DFT results

the aqueous conversion of [Bi(C5H7O2)(H2O)6]²⁺ (square antiprismatic, singlet, ligand bound by 2 carbonyl O) to [Bi(C5H7O2)(H2O)3]²⁺ (square pyramidal, singlet, ligand bound by 2 carbonyl O) (balanced by liquid water; ligand, in any protonation state: acetylacetonate) was studied in LC-ωPBE-D3(BJ)/SMD//B3LYP-D4 with no outer waters (remark: not checked against measurements), where its ΔG° at 25 °C equals -11.0 kJ mol⁻¹. Within ωB97M-V/SMD//B3LYP-D4, aqueous Ti–N bond cleavage by H2O2 (O–O bond intact) in the Ti(OH)3-NHTi(OH)3 cluster model of an oxidized titanium nitride surface (with 3 extra explicit water molecules and 1 M etchant, route where the new group first attaches to the metal) (remark: this method missed its lab check; includes the metal's uptake of water; the metal may hold too few waters; forms with a further bridge, which can be much lower, were left out) is found to have an E_elec(RC) rel. to isolated reactants of -81.0 kJ mol⁻¹, an electronic energy of the first saddle point (Ti–O bond formation) measured from the separated reactants of -69.9 kJ mol⁻¹, a ΔEel(INT1, bond intact, new non-aqua ligand on the metal) vs. separated reactants of -97.0 kJ mol⁻¹, a ΔE_elec of the H-transfer transition state TS2 vs. separated reactants of -57.3 kJ mol⁻¹, an electronic energy, with respect to the isolated reactants, of the second intermediate with the bond unbroken and a new group other than H2O bound to the metal centre of -80.9 kJ mol⁻¹ and an electronic energy of the third transition state relative to the separated reactants (Ti-O forms and H transfer) of -81.5 kJ/mol. orthorhombic Lu4Ni13C4 in Cmmm (r2SCAN-relaxed structure, c < a < b) was studied in LAK + Boltzmann transport with a constant mean free path (remark: not checked against measurements), where its transverse ordinary magnetoresistance Δρ/ρ0 (three-axis mean, B × mean free path = 100 T·nm) equals 3.9 %, its transverse ordinary magnetoresistance Δρ/ρ0 (three-axis mean, B × mean free path = 1000 T·nm) equals 65 %, its orbital magnetoresistance with field parallel to current (average of three axes, B times mean free path = 100 T nm) equals 1.4 % and its orbital magnetoresistance with field parallel to current (average of three axes, B times mean free path = 1000 T nm) equals 21 %. the reaction Mo(HN(CH3)2)N* → MoN* + HN(CH3)2* on Mo/N-terminated β-Mo2N(001) was studied in harmonic transition-state theory on RPBE//rev-vdW-DF2 (remark: the program warned about an electronic state), where its base-10 logarithm of the forward reaction rate constant in s⁻¹ at 200 °C equals 2.5, its base-10 logarithm of the forward reaction rate constant in s⁻¹ at 300 °C equals 4.4 and its base-10 logarithm of the forward reaction rate constant in s⁻¹ at 400 °C equals 5.7. Within binary-encounter-Bethe (BEB) theory on Hartree-Fock orbitals with an ωB97M-V threshold, gaseous TaEtCl (name: chloro(ethyl)tantalum) (remark: not checked against measurements; Hartree-Fock's electronic state may differ from DFT's; a ground state's spin is unsure) is found to have a Maxwellian electron-impact ionization rate coefficient at Te = 2 eV of 8.6e-16 m³/s, a Maxwellian electron-impact ionization rate coefficient at Te = 3 eV of 5e-15 m³/s, a Maxwellian electron-impact ionization rate coefficient at Te = 5 eV of 2.6e-14 m³/s and a Maxwellian electron-impact ionization rate coefficient at Te = 10 eV of 1.1e-13 m³/s. Within rev-vdW-DF2, the reaction cyclo[CCCHCH(O)CHCH]* + O* → cyclo[CCCCHCH(O)CH]* + OH* on Mo(110) (remark: this method missed its lab check) is found to have an Ea relative to separately adsorbed reactants of 2.12 eV. Within r²SCAN+rVV10//rev-vdW-DF2, the loss of one F atom from adsorbed SiF4 to the W(110) surface, leaving SiF3* and F* (remark: not checked against measurements) is found to have a reaction energy relative to isolated adsorbed species, without coadsorbate interactions of -1.00 eV. An O atom (bonded to 1 Ga and 2 Zn; to 1 In, 1 Ga and 2 Zn without the defect; 3.31 Å from the defect) at interstitial H (charge -1; as a hydroxyl; nearest metals In at 2.5 Å, In at 2.5 Å, In at 2.6 Å, Zn at 2.9 Å and Ga at 3.1 Å) in amorphous InGaZnO4 (a-InGaZnO4) was studied in HSE06 on r²SCAN geometries (remark: such values missed their lab check; a learned potential made the glass; metals trap two of the electrons, and in HSE06 such forms are almost never as stable as charge +1; includes a lasting rearrangement of the glass), where its ¹⁷O QCC (C_Q) equals -4.04 MHz. A surface Al atom (bonded to 9 Al, and to Cl of the adsorbate; 0.3 Å above the adsorbate-free surface's top heavy atom) beside intact adsorbed AlMe2Cl on bare (111)-oriented aluminum surface (θ = 0.91 nm⁻²) was studied in RPBE ΔSCF on r²SCAN+rVV10 geometries (remark: its lab check passed, but had no case like this), where its binding energy of the Al 2p3/2 photoemission line (zero at the Fermi level, calibrated using one measured line) equals 73.13 eV and its Al 2p3/2 relative binding energy (substrate line set to zero) equals 0.49 eV. Within rev-vdW-DF2, CF3COOH adsorbate on a distorted, bare cubic TaN(100) slab (molecular adsorption, coverage 0.65 nm⁻²) (remark: the same calculation in r2SCAN+rVV10 missed its lab check; the thin slab distorts; the surface is metastable, as it has a lower form) is found to have an E_ads (negative for stable adsorption) of -2.24 eV. Within rev-vdW-DF2, scission of surface-bound CH3NC(CH3)(O)NCH3 into surface-bound CH3NC(CH3)O and CH3N on Rh(111) is found to have a transition-state N–C bond length for the bond being broken of 2.08 Å, a ν_imag of the transition state (magnitude, slab frozen) of 308 cm⁻¹, a net charge on the adsorbate at the saddle point (Bader partitioning) of -0.81 e and a ZPE correction to the forward barrier of -0.08 eV. Within HSE06-D3(BJ)//r²SCAN+rVV10, the reaction [C6H4N3]* + MoO2Cl2 → Cl* + [C6H4N3]MoO2Cl at a full inhibitor layer of benzotriazole (bound by benzotriazole + NH2* → C6H4N3* + NH3; 3.4 per nm²) on amorphous Si3N4 with 4.3 NH2 and 4.3 NH per nm² (1.16 nm² cell) (remark: not checked against measurements; an unconfirmed saddle; its edge-sharing tetrahedra may be unusually reactive; one patch of a glass that a learned potential made; the slab has a lower form) is found to have an ETS − E(separated reactants) of 0.62 eV and an activation energy from the adsorbed state of 1.57 eV. Within rev-vdW-DF2, CH2 adsorbed on the Ir(211) surface is found to have a total net Bader charge summed over the adsorbate atoms of -0.22 e, a work-function difference between the surface with and without the adsorbate, one adsorbate per 1.09 nm² of -0.15 eV and a harmonic ν_max of the adsorbate of 3008 cm⁻¹. Within HSE06 (partly with r²SCAN force constants) + T-matrix and Boltzmann transport, molybdenum replacing carbon (MoC) in 3C-silicon carbide (off-centre Mo configuration, q = +2, n_def = 1 × 10^20 cm^-3, phonon–electron scattering omitted) (remark: the same calculation in r2SCAN missed its lab check on dopants that give free carriers; from a small supercell, whose images affect the defect strongly) is found to have a mode-averaged phonon scattering rate at 2 THz due solely to defect-induced mass disorder of 0.72 ns⁻¹, a mode-averaged phonon scattering rate at 3 THz due solely to defect-induced mass disorder of 5.3 ns⁻¹, a mode-averaged phonon scattering rate at 4 THz due solely to defect-induced mass disorder of 31 ns⁻¹, a mode-averaged phonon scattering rate at 6 THz due solely to defect-induced mass disorder of 350 ns⁻¹, a mode-averaged phonon scattering rate at 8 THz due solely to defect-induced mass disorder of 95 ns⁻¹ and a mode-averaged phonon scattering rate at 12 THz due solely to defect-induced mass disorder of 67 ns⁻¹. Within HSE06 on r²SCAN geometries, an O atom (neighbours Zn at 1.93 Å (which has 3 O), Zn at 1.93 Å (4 O), Zn at 1.99 Å (4 O), Zn at 2.27 Å (4 O); 2.51 Å from the defect) at interstitial H (charge 0; as H on metal; nearest metals Zn at 1.7 Å, Zn at 1.9 Å, Ga at 2.9 Å, Zn at 3.6 Å and Ga at 3.7 Å) in amorphous gallium-zinc oxide (1:2 Ga:Zn) (remark: a learned potential made the glass; the structure isn't a minimum in HSE06; this form is never the stable one in HSE06) is found to have a ¹⁷O isotropic hyperfine coupling constant of -31.1 MHz, a principal ¹⁷O HFCC (smallest in magnitude) of -6.3 MHz, an intermediate-magnitude principal component of the oxygen-17 hyperfine interaction of -7.1 MHz and a ¹⁷O hyperfine principal value (largest in magnitude) of -79.8 MHz. Within RPBE//r²SCAN+rVV10, the etch step *RuO2F + *F → RuO2F2(g) (the Ru is an adatom, and takes F from the terrace) on Ru(0001) with a terrace F density of 1.0 per nm² (1.01 nm² surface cell) (remark: not checked against measurements; a higher saddle may lie on the way; a structure isn't fully relaxed; its electronic state is in doubt) is found to have a reverse reaction barrier with the products still adsorbed of 0.07 eV. WCl5 adsorbed on H-terminated Si(111), with one H on each top Si atom (molecular adsorption, coverage 0.87 nm⁻²) was studied in RPBE-D3//r²SCAN+rVV10 (remark: not checked against measurements), where its E_ads (negative for stable adsorption) equals -0.47 eV. Within r²SCAN molecular dynamics, a recoiling Si atom in SiGe in F-43m (bonded to 4 Ge, 144-atom cell at 0 K, kicked along [-1 -0.72 0.65], 11° from pointing at a bonded neighbour, on a line that passes 0.5 Å from the Ge atom 2.4 Å ahead) is found to have a maximum kinetic energy of any atom other than the PKA at a recoil energy of 18.8 eV of 10.2 eV and a maximum kinetic energy of any atom other than the PKA at a recoil energy of 20.6 eV of 11.3 eV. Within HSE06 on r²SCAN+rVV10 geometries, Y-doped wurtzite Al0.67Sc0.33N with Y on 8.33% of cation sites ((0001) film, -1% biaxial strain, Al28Sc16Y4N48 SQS cell, homogeneous polarization switching via the h-BN-like structure) is found to have a calculated energy band gap (at the transition state) of 2.20 eV. Within harmonic transition-state theory on optB88-vdW//rev-vdW-DF2, the reaction AlF2* → AlF* + F* on Al-terminated Al3Ta(110) (remark: the same calculation in rev-vdW-DF2 missed its lab check on barriers) is found to have a base-10 logarithm of the forward reaction rate constant in s⁻¹ at 200 °C of 6.1, a base-10 logarithm of the forward reaction rate constant in s⁻¹ at 300 °C of 7.3, a base-10 logarithm of the forward reaction rate constant in s⁻¹ at 400 °C of 8.2 and a log10 of the reverse reaction rate per site in s⁻¹ at unit coverages and 300 °C of 12.8. Within r²SCAN-D4//ωB97X-D3(BJ), the gas-phase dissociation AlCl2(OSiMe3) → AlCl(OSiMe3) + Cl (remark: not checked against measurements) is found to have a bond dissociation energy at 0 K of 4.95 eV. Within ωB97M(2)//PBE0-D3(BJ), the gas-phase reaction Ga(NMe2)3 → Ga(NMe2)2 + NMe2 (remark: not checked against measurements) is found to have a ΔH_diss(298 K) of the bond of 317.2 kJ mol⁻¹. Within r²SCAN on HSE06 geometries, an oxygen divacancy (VO–VO) in zircon-type hafnium orthosilicate (charge -3, spin 1/2, about C1 symmetry, nucleus: Hf with 6 O at 2.19 to 2.68 Å and 1 Hf at 3.06 Å, with the most spin) (remark: hardly checked against measurements for such a metal; the orbital term is left out, and may be large; the isotropic part lacks core polarization) is found to have a ¹⁷⁷Hf isotropic hyperfine parameter a_iso of -32.3 MHz and a ¹⁷⁷Hf dipolar HFC A_dip (A∥ = A_iso + 2A_dip) of -8.29 MHz. Within r²SCAN+rVV10, monolayer MoSe2 sandwiched between two WSe2 monolayers in AbA BcB CbC registry (lettered from the bottom) (atomic planes listed from the bottom, A/B/C for anions, layers strained to share one in-plane unit cell) (remark: not checked against measurements) is found to have a 2D electron density gained by layer 2 from layer 1 beneath it of 2.44 ×10¹² cm⁻² and a 2D electron density gained by layer 3 from layer 2 beneath it of -0.96 ×10¹² cm⁻².